When Ga2AgNaO4 (space group R-3m, No. 166) (superlattice period 1 + 1) is calculated with WC, the threshold energy for strong absorption (10 per micrometer) is 2.948 eV, the reflectance R at λ = 589 nm is 19.06 %, the 589 nm refractive index is 2.540, the optical extinction coefficient at a wavelength of 589 nm is 0.142, the 193 nm refractive index is 1.635 and the optical extinction coefficient at a wavelength of 193 nm is 0.555.

When Rb2LiIrO6 (space group Fm-3m) is calculated with MS0, the threshold energy for strong absorption (10 per micrometer) is 1.350 eV, the reflectance R at λ = 589 nm is 53.91 %, the 589 nm refractive index is 2.733, the optical extinction coefficient at a wavelength of 589 nm is 3.127, the 193 nm refractive index is 2.378 and the optical extinction coefficient at a wavelength of 193 nm is 0.633.

We ran PBEsol on HfSr2S4 (space group I4/mmm, No. 139) (lattice fixed to that of Ba2HfS4) and found that its threshold energy for strong absorption (10 per micrometer) is 2.134 eV, its reflectance R at λ = 589 nm is 29.32 %, its 589 nm refractive index is 3.293, its optical extinction coefficient at a wavelength of 589 nm is 0.453, its 193 nm refractive index is 2.135 and its optical extinction coefficient at a wavelength of 193 nm is 1.682.

When LiRbO (space group F-43m, No. 216) is calculated with HSE06, the threshold energy for strong absorption (10 per micrometer) is 4.216 eV, the reflectance R at λ = 589 nm is 7.859 %, the 589 nm refractive index is 1.779, the optical extinction coefficient at a wavelength of 589 nm is 0.000, the 193 nm refractive index is 1.684 and the optical extinction coefficient at a wavelength of 193 nm is 1.315.

When sodium iodate (space group Pmn21, No. 31) is calculated with DSH, the threshold energy for strong absorption (10 per micrometer) is 4.688 eV, the reflectance R at λ = 589 nm is 9.707 %, the 589 nm refractive index is 1.905, the optical extinction coefficient at a wavelength of 589 nm is 0.000, the 193 nm refractive index is 2.160 and the optical extinction coefficient at a wavelength of 193 nm is 0.963. In the lab, NaIO3 (orthorhombic, Pnma) shows a refractive index of 1.74 (at 589 nm, greatest principal value).

When Li2RbOCl (space group P4/mmm, No. 123) is calculated with PBEsol, the threshold energy for strong absorption (10 per micrometer) is 3.885 eV, the reflectance R at λ = 589 nm is 9.712 %, the 589 nm refractive index is 1.905, the optical extinction coefficient at a wavelength of 589 nm is 0.006, the 193 nm refractive index is 1.946 and the optical extinction coefficient at a wavelength of 193 nm is 0.754.

We ran TM on KInF2Cl2 (space group P4/mmm) and found that its threshold energy for strong absorption (10 per micrometer) is 4.952 eV, its reflectance R at λ = 589 nm is 6.310 %, its 589 nm refractive index is 1.671, its optical extinction coefficient at a wavelength of 589 nm is 0.000, its 193 nm refractive index is 1.782 and its optical extinction coefficient at a wavelength of 193 nm is 0.415.

We ran r2SCAN on NbAlMg2O6 (space group Fm-3m, No. 225) and found that its threshold energy for strong absorption (10 per micrometer) is 4.122 eV, its reflectance R at λ = 589 nm is 13.99 %, its 589 nm refractive index is 2.195, its optical extinction coefficient at a wavelength of 589 nm is 0.000, its 193 nm refractive index is 1.595 and its optical extinction coefficient at a wavelength of 193 nm is 0.973.

We ran WC on SrKSb (space group P4/nmm, No. 129) (lattice fixed to that of KCaSb) and found that its threshold energy for strong absorption (10 per micrometer) is 1.980 eV, its reflectance R at λ = 589 nm is 31.98 %, its 589 nm refractive index is 3.485, its optical extinction coefficient at a wavelength of 589 nm is 0.616, its 193 nm refractive index is 0.978 and its optical extinction coefficient at a wavelength of 193 nm is 0.971.

We ran HSE06 on SrSn2S3 (space group I4/mmm) (remark: doubtful: the k-mesh, or the interpolation on it, may be too coarse) and found that its threshold energy for strong absorption (10 per micrometer) is 1.170 eV.

We ran revM06 on Sr2MgSe3 (space group Immm) and found that its threshold energy for strong absorption (10 per micrometer) is 5.314 eV, its reflectance R at λ = 589 nm is 13.42 %, its 589 nm refractive index is 2.156, its optical extinction coefficient at a wavelength of 589 nm is 0.000, its 193 nm refractive index is 2.626 and its optical extinction coefficient at a wavelength of 193 nm is 1.351.

We ran MS0 on Ag2CaSe2 (space group I4/mmm, No. 139) (lattice fixed to that of SrAg2Se2) and found that its threshold energy for strong absorption (10 per micrometer) is 1.706 eV, its reflectance R at λ = 589 nm is 33.46 %, its 589 nm refractive index is 3.323, its optical extinction coefficient at a wavelength of 589 nm is 1.135, its 193 nm refractive index is 1.995 and its optical extinction coefficient at a wavelength of 193 nm is 1.818.